Relaxed structures from a DFT study of Si on Al's site at the Sb core of the 30° Shockley partial in AlSb (F-43m)

They can include metastable forms and reference structures, such as a clean host or a free molecule. Learned potentials proposed many of the starting structures, and made any amorphous part.

The defect in the dipole's cell (Al287Sb288Si, charge +1), relaxed in r2SCAN:
576
Lattice="23.3494 -21.4254 1.0394 22.1577 21.4254 -0.9375 0 0 17.4789" pbc="T T T"
Sb 13.616 10.249 -0.401
Al 16.159 11.131 -0.264
Al 31.294 11.118 -0.331
Sb 18.735 6.685 -0.213
Sb 26.312 6.665 -0.18
Al 28.827 7.545 -0.24
Al 21.266 7.564 -0.178
Sb 21.235 10.238 -0.192
Sb 28.789 10.22 -0.242
Al 23.76 11.121 -0.187
Sb 16.187 13.813 -0.236
Al 18.726 14.698 -0.158
Al 26.278 14.684 -0.179
Al 18.81 4.015 -0.141
Al 26.389 3.991 -0.12
Sb 23.76 13.798 -0.149
Sb 18.796 17.375 -0.065
Sb 26.319 17.36 -0.109
Al 24.006 0.432 0.038
Al 16.588 0.465 0.042
Al 21.333 18.283 -0.038
Sb 14.124 -0.477 0.127
Al 14.155 -3.15 0.276
Al 29.274 -3.12 0.252
Sb 31.915 -7.562 0.42
Sb 34.468 -3.91 0.415
Al 11.669 -6.893 0.476
Al 34.448 -6.614 0.522
Sb 11.697 -4.232 0.481
Sb 9.13 -7.647 0.65
Al 6.66 -3.135 0.793
Al 37.029 -3.065 0.908
Sb 6.692 -0.453 0.934
Al 4.237 0.491 1.042
Sb 44.902 -0.462 1.164
Al 42.401 0.449 1.231
Sb 4.614 3.143 1.316
Sb 37.198 -0.405 1.365
Al 7.186 3.999 1.387
Sb 7.245 6.68 1.489
Al 37.581 4.079 1.616
Sb 37.622 6.743 1.657
Al 9.793 7.547 1.7
Sb 12.448 3.077 1.83
Sb 35.075 3.257 1.808
Al 32.589 7.612 1.803
Sb 32.569 10.275 1.832
Al 12.348 11.172 1.759
Sb 14.916 6.685 1.867
Sb 30.096 6.675 1.937
Sb 17.435 10.247 1.934
Sb 10.442 -0.679 1.989
Al 14.979 4.01 1.954
Al 30.162 3.997 2.002
Sb 22.528 6.669 2.016
Al 17.454 7.571 1.959
Al 25.05 7.551 2.006
Sb 25.013 10.225 1.995
Al 19.969 11.13 1.991
Al 27.531 11.104 1.952
Sb 19.984 13.807 2.029
Sb 27.518 13.777 1.989
Al 22.511 14.697 2.047
Sb 32.744 -0.455 2.118
Sb 20.079 3.113 2.067
Sb 27.656 3.103 2.068
Al 22.603 3.996 2.08
Sb 22.573 17.374 2.135
Al 25.097 18.282 2.112
Sb 25.305 -0.462 2.218
Al 20.242 0.446 2.241
Al 27.817 0.431 2.179
Al 12.828 0.454 2.246
Sb 17.729 -0.449 2.29
Sb 20.404 -18.297 2.394
Al 22.922 -17.389 2.357
Sb 22.993 -14.714 2.44
Al 22.994 -6.689 2.448
Sb 22.93 -4.016 2.375
Al 17.867 -3.121 2.394
Al 25.454 -3.131 2.38
Al 17.974 -13.806 2.505
Al 25.521 -13.823 2.45
Sb 17.979 -11.135 2.534
Sb 25.549 -11.147 2.481
Al 28.082 -10.262 2.528
Al 20.497 -10.249 2.483
Sb 20.473 -7.576 2.466
Sb 28.075 -7.585 2.499
Al 15.423 -6.708 2.546
Sb 15.354 -4.032 2.491
Sb 30.568 -4.013 2.479
Al 33.095 -3.079 2.531
Al 30.609 -6.69 2.58
Al 10.38 -3.282 2.635
Al 35.058 0.717 2.617
Sb 33.17 -11.182 2.688
Al 12.93 -10.279 2.667
Sb 12.914 -7.603 2.702
Sb 35.72 -7.556 2.739
Al 7.867 -6.771 2.85
Sb 7.882 -4.105 2.918
Al 38.27 -6.7 2.978
Al 8.162 0.461 2.999
Sb 38.33 -4.021 3.068
Al 40.891 -3.142 3.167
Sb 3.082 -0.462 3.236
Al 0.587 0.459 3.299
Sb 41.154 -0.473 3.396
Al 38.656 0.401 3.501
Sb 8.51 3.081 3.56
Sb 38.805 3.104 3.75
Al 11.085 3.916 3.948
Sb 11.08 6.617 3.915
Al 36.365 7.617 3.858
Al 33.871 4.175 4.004
Sb 33.83 6.816 3.995
Al 13.615 7.557 4.029
Sb 13.617 10.251 3.97
Al 31.307 11.128 4.037
Al 28.834 7.559 4.127
Sb 28.797 10.232 4.126
Al 16.157 11.139 4.108
Sb 16.179 13.822 4.138
Sb 16.261 3.116 4.179
Sb 31.429 3.104 4.174
Al 18.799 4.003 4.234
Al 26.39 3.992 4.247
Sb 18.728 6.677 4.159
Sb 26.32 6.667 4.187
Al 21.259 7.559 4.194
Sb 21.233 10.235 4.177
Al 23.758 11.122 4.183
Sb 23.767 13.8 4.22
Al 18.719 14.701 4.217
Al 26.286 14.692 4.191
Al 31.524 0.407 4.328
Sb 23.877 3.105 4.273
Sb 18.78 17.377 4.315
Sb 26.343 17.373 4.271
Al 21.316 18.282 4.335
Sb 21.536 -0.455 4.414
Sb 29.023 -0.464 4.41
Al 24.043 0.435 4.393
Al 16.409 0.455 4.442
Sb 24.169 -18.29 4.535
Al 26.704 -17.384 4.55
Al 21.655 -3.126 4.547
Al 19.148 -17.398 4.596
Sb 26.784 -14.71 4.638
Al 21.732 -13.822 4.633
Sb 24.26 -7.581 4.642
Sb 19.138 -4.018 4.579
Sb 26.731 -4.026 4.588
Al 29.258 -3.126 4.629
Sb 13.875 -0.467 4.559
Sb 19.215 -14.718 4.673
Al 29.325 -13.829 4.704
Sb 21.751 -11.145 4.666
Sb 29.364 -11.146 4.725
Al 16.719 -10.254 4.728
Al 24.277 -10.256 4.662
Sb 16.695 -7.582 4.718
Al 19.209 -6.69 4.65
Al 26.79 -6.699 4.669
Al 14.1 -3.134 4.677
Sb 14.209 -11.146 4.823
Al 31.904 -10.253 4.847
Sb 31.921 -7.559 4.788
Sb 34.488 -3.908 4.779
Al 11.62 -6.699 4.882
Al 34.456 -6.613 4.888
Sb 11.595 -4.001 4.898
Sb 9.129 -7.626 5.015
Al 6.704 -3.154 5.148
Sb 6.98 -0.475 5.239
Al 35.119 0.717 5.232
Al 37.072 -3.099 5.257
Al 4.447 0.458 5.372
Sb 44.824 -0.462 5.559
Al 42.324 0.451 5.637
Sb 37.434 -0.473 5.713
Sb 4.643 3.128 5.676
Al 7.198 4.005 5.741
Sb 7.254 6.685 5.849
Al 37.606 4.087 5.953
Sb 37.627 6.752 6.023
Sb 35.119 3.234 6.132
Al 9.799 7.552 6.062
Al 12.349 11.177 6.129
Sb 12.405 3.052 6.22
Sb 14.903 6.668 6.242
Al 32.58 7.622 6.206
Sb 32.566 10.282 6.214
Al 14.952 3.987 6.332
Al 30.15 4.001 6.34
Sb 30.089 6.678 6.306
Al 17.444 7.561 6.329
Sb 17.431 10.239 6.301
Al 27.53 11.102 6.322
Sb 20.086 3.115 6.434
Sb 27.646 3.103 6.438
Al 22.609 3.997 6.448
Sb 22.531 6.669 6.383
Al 25.053 7.55 6.371
Sb 25.013 10.223 6.363
Al 19.966 11.124 6.359
Sb 19.985 13.801 6.395
Sb 27.515 13.773 6.362
Al 22.511 14.696 6.413
Sb 32.964 -0.394 6.471
Sb 22.572 17.372 6.498
Al 25.091 18.287 6.471
Sb 17.761 -0.454 6.589
Sb 25.272 -0.466 6.609
Al 20.264 0.447 6.573
Al 27.773 0.43 6.58
Al 22.91 -17.388 6.73
Sb 22.918 -4.018 6.749
Sb 20.388 -18.295 6.768
Sb 22.989 -14.712 6.81
Al 25.516 -13.815 6.821
Sb 25.55 -11.139 6.85
Sb 20.466 -7.573 6.841
Al 22.989 -6.691 6.821
Sb 15.376 -4.036 6.844
Sb 30.594 -3.991 6.842
Al 17.879 -3.125 6.758
Al 25.443 -3.135 6.752
Al 12.666 0.436 6.803
Al 17.979 -13.801 6.872
Sb 17.977 -11.129 6.907
Al 28.085 -10.254 6.899
Al 20.495 -10.247 6.855
Sb 28.086 -7.575 6.867
Al 15.426 -6.71 6.906
Al 30.622 -6.674 6.947
Al 33.127 -3.043 6.888
Al 12.933 -10.29 7.012
Sb 12.922 -7.625 7.01
Sb 33.172 -11.179 7.055
Sb 35.717 -7.552 7.112
Al 7.863 -6.773 7.221
Al 10.372 -3.276 7.212
Sb 7.867 -4.112 7.315
Al 38.264 -6.694 7.36
Sb 38.314 -4.013 7.466
Sb 3.129 -0.454 7.526
Al 40.875 -3.132 7.551
Al 0.629 0.461 7.613
Al 8.005 0.492 7.554
Sb 10.371 -0.658 7.81
Sb 41.061 -0.455 7.819
Al 38.555 0.476 7.961
Sb 8.467 3.117 7.951
Sb 38.789 3.152 8.132
Al 36.362 7.62 8.229
Al 11.058 3.935 8.323
Al 33.87 4.052 8.346
Sb 11.07 6.631 8.288
Sb 13.617 10.253 8.339
Sb 33.855 6.726 8.352
Al 13.61 7.561 8.398
Al 31.293 11.13 8.408
Sb 16.282 3.117 8.543
Sb 31.394 3.131 8.532
Sb 18.734 6.685 8.527
Al 28.826 7.546 8.5
Sb 21.233 10.237 8.548
Sb 28.79 10.22 8.496
Al 16.16 11.134 8.476
Sb 16.189 13.815 8.504
Al 31.61 0.468 8.614
Sb 23.873 3.102 8.647
Al 18.808 4.015 8.599
Al 26.388 3.991 8.62
Sb 26.311 6.664 8.559
Al 21.265 7.563 8.562
Al 23.757 11.12 8.552
Sb 23.757 13.796 8.592
Al 18.728 14.7 8.582
Al 26.272 14.685 8.557
Sb 26.301 17.361 8.642
Sb 29.101 -0.454 8.743
Sb 18.801 17.376 8.676
Al 21.339 18.283 8.705
Sb 21.49 -0.455 8.794
Al 24.004 0.431 8.777
Al 16.58 0.463 8.782
Sb 24.178 -18.289 8.895
Al 26.712 -17.386 8.905
Al 21.644 -3.125 8.923
Sb 14.124 -0.485 8.867
Al 19.148 -17.393 8.974
Sb 19.215 -14.714 9.044
Sb 26.788 -14.711 8.998
Al 21.733 -13.82 9.004
Sb 21.756 -11.143 9.034
Al 24.281 -10.254 9.033
Sb 24.267 -7.578 9.009
Al 19.196 -6.688 9.025
Al 26.797 -6.694 9.037
Sb 19.125 -4.014 8.96
Sb 26.742 -4.018 8.952
Al 14.141 -3.163 9.043
Al 29.273 -3.121 8.99
Al 29.329 -13.833 9.068
Sb 29.364 -11.149 9.093
Al 16.708 -10.254 9.101
Sb 16.679 -7.579 9.094
Sb 14.189 -11.13 9.201
Al 31.903 -10.256 9.216
Sb 31.916 -7.561 9.159
Al 11.679 -6.864 9.245
Sb 34.47 -3.909 9.153
Al 34.449 -6.613 9.262
Sb 11.712 -4.231 9.28
Sb 9.136 -7.638 9.378
Al 6.639 -3.146 9.504
Al 37.032 -3.064 9.647
Sb 6.697 -0.455 9.665
Al 4.247 0.49 9.78
Sb 44.905 -0.461 9.903
Al 42.403 0.448 9.969
Sb 37.199 -0.404 10.104
Sb 4.61 3.144 10.056
Al 7.175 4.019 10.126
Sb 7.241 6.695 10.232
Al 37.582 4.078 10.353
Sb 37.622 6.742 10.392
Al 9.793 7.551 10.44
Sb 35.076 3.256 10.547
Al 32.589 7.61 10.542
Al 12.348 11.174 10.499
Sb 12.447 3.083 10.563
Sb 14.917 6.687 10.606
Sb 32.57 10.273 10.567
Sb 10.438 -0.649 10.736
Al 14.977 4.012 10.689
Al 30.162 3.996 10.742
Sb 30.096 6.674 10.676
Al 17.455 7.572 10.698
Al 25.05 7.551 10.745
Sb 17.435 10.249 10.674
Sb 25.014 10.225 10.733
Al 19.969 11.131 10.731
Al 27.531 11.105 10.688
Sb 27.52 13.779 10.723
Sb 20.079 3.114 10.807
Sb 27.656 3.103 10.807
Al 22.604 3.997 10.82
Sb 22.529 6.669 10.755
Sb 19.984 13.808 10.77
Al 22.511 14.698 10.788
Sb 32.744 -0.455 10.857
Al 27.817 0.431 10.918
Sb 22.575 17.374 10.885
Al 25.099 18.282 10.861
Sb 17.737 -0.45 11.025
Sb 25.305 -0.462 10.956
Al 20.246 0.447 10.98
Al 12.827 0.46 10.976
Sb 20.405 -18.297 11.133
Al 22.923 -17.389 11.095
Sb 22.931 -4.017 11.112
Al 17.872 -3.121 11.15
Al 25.454 -3.132 11.117
Sb 22.994 -14.714 11.178
Al 17.975 -13.807 11.243
Al 25.522 -13.823 11.189
Sb 25.549 -11.147 11.22
Al 20.497 -10.25 11.221
Sb 20.473 -7.576 11.203
Sb 28.076 -7.585 11.238
Al 22.995 -6.69 11.186
Sb 30.568 -4.013 11.217
Sb 17.98 -11.135 11.27
Al 28.083 -10.263 11.269
Al 15.424 -6.708 11.293
Al 30.609 -6.69 11.319
Sb 15.361 -4.032 11.25
Al 33.095 -3.079 11.27
Sb 33.17 -11.179 11.428
Al 12.932 -10.284 11.421
Al 10.374 -3.251 11.377
Al 35.059 0.717 11.355
Sb 12.918 -7.61 11.459
Sb 35.721 -7.555 11.479
Al 7.869 -6.768 11.571
Sb 7.881 -4.101 11.635
Al 38.27 -6.699 11.718
Al 8.161 0.475 11.726
Sb 38.33 -4.02 11.807
Al 40.892 -3.142 11.907
Sb 3.082 -0.461 11.973
Al 0.587 0.459 12.038
Sb 41.156 -0.472 12.135
Al 38.658 0.4 12.24
Sb 8.502 3.091 12.295
Sb 38.806 3.103 12.488
Al 36.369 7.604 12.598
Al 11.079 3.913 12.679
Al 33.871 4.173 12.743
Sb 11.079 6.615 12.656
Sb 33.831 6.813 12.733
Sb 13.616 10.249 12.71
Al 13.614 7.555 12.767
Al 16.156 11.138 12.848
Al 31.309 11.115 12.773
Sb 16.261 3.117 12.916
Sb 31.429 3.102 12.913
Sb 18.729 6.677 12.898
Sb 26.321 6.667 12.926
Al 21.261 7.561 12.933
Al 28.834 7.558 12.866
Sb 21.235 10.236 12.917
Sb 28.796 10.232 12.863
Al 23.761 11.124 12.922
Sb 16.178 13.821 12.878
Al 26.292 14.692 12.924
Sb 23.878 3.106 13.013
Al 18.8 4.004 12.973
Al 26.391 3.993 12.986
Sb 23.772 13.802 12.961
Al 18.718 14.7 12.957
Sb 26.364 17.373 13.022
Sb 29.022 -0.464 13.149
Al 24.046 0.436 13.133
Al 31.524 0.406 13.067
Sb 18.778 17.376 13.057
Al 21.313 18.282 13.077
Sb 21.541 -0.455 13.153
Al 16.43 0.457 13.178
Sb 24.168 -18.289 13.276
Al 19.148 -17.4 13.334
Al 26.703 -17.383 13.289
Sb 19.155 -4.021 13.321
Sb 26.732 -4.026 13.326
Al 21.667 -3.125 13.288
Sb 13.896 -0.466 13.279
Sb 19.216 -14.719 13.411
Sb 26.783 -14.709 13.379
Al 21.733 -13.823 13.372
Al 29.324 -13.828 13.45
Sb 21.753 -11.146 13.404
Al 24.278 -10.257 13.401
Sb 24.261 -7.582 13.38
Al 19.217 -6.693 13.391
Al 26.791 -6.7 13.408
Al 14.11 -3.124 13.439
Al 29.259 -3.126 13.368
Sb 29.363 -11.145 13.468
Al 16.725 -10.26 13.468
Sb 16.704 -7.589 13.457
Sb 31.92 -7.558 13.529
Sb 34.488 -3.908 13.518
Sb 14.218 -11.162 13.564
Al 31.903 -10.252 13.587
Al 11.614 -6.723 13.643
Al 34.455 -6.613 13.628
Sb 9.126 -7.637 13.739
Sb 11.568 -3.992 13.686
Al 6.725 -3.141 13.854
Al 37.071 -3.099 13.996
Sb 6.969 -0.468 13.959
Al 35.119 0.716 13.971
Al 4.434 0.46 14.112
Sb 44.822 -0.462 14.299
Al 42.323 0.451 14.377
Sb 4.643 3.128 14.417
Sb 37.435 -0.473 14.452
Al 7.201 3.995 14.484
Sb 7.254 6.677 14.595
Al 37.608 4.081 14.693
Sb 37.631 6.744 14.764
Al 9.798 7.548 14.802
Sb 35.12 3.233 14.871
Al 32.582 7.617 14.946
Al 12.348 11.175 14.868
Sb 12.395 3.032 14.959
Sb 14.898 6.658 14.98
Sb 30.09 6.677 15.045
Sb 17.429 10.235 15.04
Sb 32.567 10.278 14.953
Al 14.949 3.974 15.07
Al 30.151 4 15.079
Sb 22.535 6.674 15.123
Al 17.441 7.555 15.068
Al 25.058 7.556 15.111
Sb 25.021 10.233 15.102
Al 19.965 11.122 15.098
Al 27.541 11.112 15.061
Sb 19.985 13.799 15.134
Sb 27.528 13.794 15.1
Sb 32.964 -0.395 15.21
Sb 20.089 3.117 15.173
Sb 27.647 3.103 15.177
Al 22.612 4 15.188
Al 22.512 14.695 15.152
Sb 22.574 17.372 15.238
Al 25.093 18.289 15.21
Sb 17.769 -0.454 15.33
Sb 25.273 -0.465 15.349
Al 20.272 0.449 15.313
Al 27.774 0.43 15.32
Sb 20.387 -18.295 15.508
Al 22.909 -17.388 15.469
Sb 22.926 -4.019 15.49
Al 17.899 -3.123 15.496
Al 25.449 -3.134 15.492
Al 12.696 0.411 15.515
Sb 22.988 -14.712 15.55
Al 17.981 -13.805 15.611
Al 25.515 -13.815 15.561
Sb 17.982 -11.134 15.647
Sb 25.55 -11.139 15.59
Al 28.085 -10.254 15.641
Al 20.499 -10.25 15.595
Sb 20.473 -7.576 15.581
Sb 28.085 -7.574 15.608
Al 15.44 -6.721 15.644
Al 22.994 -6.691 15.561
Sb 15.397 -4.045 15.581
Sb 30.593 -3.991 15.582
Al 33.126 -3.044 15.627
Al 12.939 -10.313 15.75
Sb 12.939 -7.646 15.746
Al 30.621 -6.674 15.687
Sb 33.171 -11.182 15.796
Sb 35.716 -7.554 15.852
Al 7.895 -6.794 15.955
Sb 7.909 -4.101 16.045
Si 10.372 -3.28 15.958
Al 38.263 -6.695 16.1
Sb 38.31 -4.014 16.206
Al 40.87 -3.132 16.29
Sb 3.124 -0.454 16.266
Al 7.977 0.46 16.279
Al 0.623 0.462 16.354
Sb 10.367 -0.709 16.527
Sb 41.06 -0.456 16.559
Al 38.554 0.475 16.702
Sb 8.484 3.083 16.688
Sb 38.788 3.15 16.874
Sb 11.069 6.623 17.027
Al 36.365 7.611 16.968
Al 11.068 3.926 17.069
Al 33.871 4.051 17.086
Sb 33.856 6.724 17.093
Al 13.61 7.556 17.138
Sb 16.282 3.117 17.284
Sb 31.394 3.13 17.272
Al 31.61 0.467 17.353
Sb 23.874 3.103 17.386
Sb 21.492 -0.454 17.536
Sb 29.101 -0.454 17.483
Sb 24.177 -18.289 17.635
Al 26.712 -17.386 17.645
Al 19.148 -17.393 17.714
Sb 26.787 -14.712 17.738
Al 21.733 -13.821 17.745
Sb 19.135 -4.015 17.698
Sb 26.744 -4.018 17.694
Al 21.652 -3.124 17.662
Sb 19.215 -14.715 17.785
Al 29.329 -13.837 17.81
Sb 29.364 -11.153 17.834
Sb 21.757 -11.144 17.775
Al 16.713 -10.26 17.839
Al 24.281 -10.254 17.773
Sb 16.687 -7.585 17.834
Sb 24.268 -7.579 17.751
Al 19.203 -6.69 17.763
Al 26.798 -6.693 17.777
Sb 14.195 -11.14 17.939
Al 31.902 -10.257 17.955
